Calculated properties

Sr₂MgAsPO₈ (space group R3m) by HSE06 hybrid DFT => theoretical band gap 5.6 eV
Ag₃Mn₃VS₈ (space group R3̄m), fixed Ag₃Mn₃VSe₈ cell by GGA-PBEsol => C44 -36.36 GPa, largest on-site spin moment 3.729 Bohr magnetons
GeSe (germanium selenide) (space group P6₃/mmc), ε_biax = +2.4% in the (101̄0) plane by HSE06 hybrid DFT => electronic DOS in a window of about ±0.2 eV centered on the Fermi energy 0.057 states/eV per atom, energy relative to the unstrained structure 8.539 meV atom⁻¹, mean in-plane stress σ_∥ (positive = tensile) 2.462 GPa
CsAgF₄ (cesium tetrafluoroargentate(III)) (space group P4/mmm) by r2SCAN meta-GGA => density 4.716 g cm⁻³, mean nearest-neighbour distance 2.212 Å, length of lattice vector a 4.179 Å, unit-cell parameter c 6.387 Å, average distance from the Ag site to its 6 nearest neighbors 2.048 Å
B2 IrAl (space group Pm3̄m), ε_[001] = +0.75%, uniaxial by PET-OMAD-S (machine-learned potential) => energy relative to the unstrained structure 0.549 meV atom⁻¹, uniaxial tensile stress (negative in compression) 1.726 GPa
PbCd₃S₄ (space group Pm) by GGA-PBEsol => hole effective mass (harmonic mean over directions) 0.842 mₑ, median energy of optical excitations 4.815 eV
C₁₆H₁₀ZnN₄O₂ (space group P1̄), ε_[100] = +1.2%, uniaxial by HSE06+D3 => theoretical band gap 3.5 eV
Pt3RhCo6 (space group P3m1) by mTASK => magnetic moment 1.4 μB per atom